Calculated properties

[DD-RSH-CAM with spin-orbit coupling] Cd4BeTe5 in I-4: theoretical excess of the least direct gap over the band gap by DD-RSH-CAM = 0.00 eV
[DD-RSH-CAM with spin-orbit coupling] Ac2Ge2O7 in P21/c: theoretical excess of the least direct gap over the band gap by DD-RSH-CAM = 0.03 eV
[DD-RSH-CAM with spin-orbit coupling] GeIrSe in Pbca: theoretical excess of the least direct gap over the band gap by DD-RSH-CAM = 0.00 eV
[DD-RSH-CAM with spin-orbit coupling] MgBe3Se4 in I-42m: theoretical excess of the least direct gap over the band gap by DD-RSH-CAM = 0.00 eV
[DD-RSH-CAM] ScAl2N3 in Cmc21: theoretical excess of the least direct gap over the band gap by DD-RSH-CAM = 0.00 eV
[DD-RSH-CAM with spin-orbit coupling] ilmenite magnesium metastannate: theoretical excess of the least direct gap over the band gap by DD-RSH-CAM = 0.22 eV
[DD-RSH-CAM with spin-orbit coupling] Be3AlPSe3 in Pmc21: theoretical excess of the least direct gap over the band gap by DD-RSH-CAM = 0.05 eV
[DD-RSH-CAM with spin-orbit coupling] Ba2MoO5 in Pna21: theoretical excess of the least direct gap over the band gap by DD-RSH-CAM = 0.06 eV
[DD-RSH-CAM with spin-orbit coupling] NaNbO2 in P63/mmc: theoretical excess of the least direct gap over the band gap by DD-RSH-CAM = 0.10 eV
[DD-RSH-CAM with spin-orbit coupling] KGaTe2 in I4/mcm: theoretical excess of the least direct gap over the band gap by DD-RSH-CAM = 0.41 eV
[DD-RSH-CAM with spin-orbit coupling] RhNbO4 in I41md: theoretical excess of the least direct gap over the band gap by DD-RSH-CAM = 0.00 eV
[DD-RSH-CAM with spin-orbit coupling] K3Ta3O6(BO3)2 in P-62m: theoretical excess of the least direct gap over the band gap by DD-RSH-CAM = 0.26 eV